First-principles data

Q: What does rev-vdW-DF2 with HSE06 band edges give for Al on Cd's site in wurtzite CdS [P63mc] (with the pure elements as reservoirs) (remark: not checked against measurements)?
A: The defect formation energy E^f for a mid-gap Fermi level is -1.62 eV and the q minimizing the formation energy E$_{f}$(q) at E$_{F}$ = E$_{g}$/2 above the VBM is 1 e.

Task: estimate the rev-vdW-DF2 with HSE06 band edges result for Te on Sb's site in zinc-blende GaSb [F-43m] (with the pure elements as reservoirs) (remark: an unsure finite-size correction; not checked against measurements).
Answer: defect formation energy E^f for a mid-gap Fermi level 0.08 eV and q minimizing the formation energy E$_{f}$(q) at E$_{F}$ = E$_{g}$/2 above the VBM 1 e

Task: estimate the rev-vdW-DF2 with HSE06 band edges result for titanium in an interstitial position (Ti$_{\mathrm{i}}$) in monoclinic Al$_{7}$GaN$_{8}$ [Cm] (atomically ordered alloy, each species in equilibrium with its pure elemental phase) (remark: a lower state may be missing; not checked against measurements).
Answer: defect formation energy E^f for a mid-gap Fermi level 5.73 eV and q minimizing the formation energy E$_{f}$(q) at E$_{F}$ = E$_{g}$/2 above the VBM 2 e

Q: What does HSE give for silicon in an interstitial position (Si$_{\mathrm{i}}$) in trigonal NbLiO$_{3}$ (each chemical potential set to the energy per atom of the pure element) (remark: a lower state may be missing; the guest may have taken a host atom's site; not checked against measurements)?
A: The defect formation energy E^f for a mid-gap Fermi level is -4.75 eV, the q minimizing the formation energy E$_{f}$(q) at E$_{F}$ = E$_{g}$/2 above the VBM is 4 e and the defect formation energy at the valence band maximum (q = +4) is -15.21 eV.

Task: estimate the HSE result for hydrogen in an interstitial position (H$_{\mathrm{i}}$) in cubic TiSrO$_{3}$ [Pm$\bar{3}$m] (each chemical potential set to the energy per atom of the pure element) (remark: a lower state may be missing; not checked against measurements).
Answer: defect formation energy E^f for a mid-gap Fermi level -0.51 eV, q minimizing the formation energy E$_{f}$(q) at E$_{F}$ = E$_{g}$/2 above the VBM 1 e and defect formation energy at the valence band maximum (q = +1) -2.17 eV

Q: What does r²SCAN with HSE06 band edges give for substitutional scandium on the cerium site (ScCe) in ceria (CeO$_{2}$) (each chemical potential set to the energy per atom of the pure element) (remark: not checked against measurements)?
A: The defect formation energy E^f for a mid-gap Fermi level is 2.47 eV and the q minimizing the formation energy E$_{f}$(q) at E$_{F}$ = E$_{g}$/2 above the VBM is -1 e.

Task: estimate the r²SCAN with HSE06 band edges result for titanium in an interstitial position (Ti$_{\mathrm{i}}$) in monoclinic ZrO$_{2}$ [P2$_{1}$/c] (each chemical potential set to the energy per atom of the pure element) (remark: a lower state may be missing; not checked against measurements).
Answer: defect formation energy E^f for a mid-gap Fermi level -0.95 eV and q minimizing the formation energy E$_{f}$(q) at E$_{F}$ = E$_{g}$/2 above the VBM 3 e

Q: What does r²SCAN with HSE06 band edges give for nickel in an interstitial position (Ni$_{\mathrm{i}}$) in cubic MgO [Fm$\bar{3}$m] (each chemical potential set to the energy per atom of the pure element) (remark: a lower state may be missing; not checked against measurements)?
A: The defect formation energy E^f for a mid-gap Fermi level is 7.31 eV and the q minimizing the formation energy E$_{f}$(q) at E$_{F}$ = E$_{g}$/2 above the VBM is 1 e.

Task: estimate the HSE result for Li on Be's site in wurtzite BeO [P63mc] (with the pure elements as reservoirs) (remark: a lower state may be missing; not checked against measurements).
Answer: defect formation energy E^f for a mid-gap Fermi level 1.05 eV, q minimizing the formation energy E$_{f}$(q) at E$_{F}$ = E$_{g}$/2 above the VBM -1 e, defect formation energy at the valence band maximum (q = +1) 4.79 eV, defect formation energy at the valence band maximum (q = 0) 5.03 eV and defect formation energy at the valence band maximum (q = -1) 5.83 eV

Q: What does r²SCAN with HSE06 band edges give for carbon in an interstitial position (C$_{\mathrm{i}}$) in c-Si (each chemical potential set to the energy per atom of the pure element) (remark: a lower state may be missing; not checked against measurements)?
A: The defect formation energy E^f for a mid-gap Fermi level is 3.71 eV and the q minimizing the formation energy E$_{f}$(q) at E$_{F}$ = E$_{g}$/2 above the VBM is 0.00 e.

Task: estimate the rev-vdW-DF2 with HSE06 band edges result for titanium in an interstitial position (Ti$_{\mathrm{i}}$) in diamond (C) (each chemical potential set to the energy per atom of the pure element) (remark: a lower state may be missing; not converged with the cell's size; not checked against measurements).
Answer: defect formation energy E^f for a mid-gap Fermi level 16.59 eV and q minimizing the formation energy E$_{f}$(q) at E$_{F}$ = E$_{g}$/2 above the VBM 0.00 e

Task: estimate the HSE result for substitutional silicon on the tellurium site (SiTe) in hexagonal MoTe$_{2}$ (each chemical potential set to the energy per atom of the pure element) (remark: not checked against measurements).
Answer: defect formation energy E^f for a mid-gap Fermi level 1.52 eV, q minimizing the formation energy E$_{f}$(q) at E$_{F}$ = E$_{g}$/2 above the VBM 0.00 e and defect formation energy at the valence band maximum (q = 0) 1.52 eV